r2SCAN meta-GGA run on a-InGaO (In:Ga = 1:5), Ga atom (bonded to 4 O; 3.80 Å from the defect) at an O vacancy (charge 0; the missing O was bonded to 3 Ga; nearest metals Ga at 1.5 Å, Ga at 1.6 Å, Ga at 2.3 Å, In at 3.5 Å and Ga at 3.7 Å) (remark: such values missed their lab check; a learned potential made the glass) finished: ⁷¹Ga quadrupole coupling constant (C_Q) = -26.5 MHz, EFG tensor asymmetry = 0.28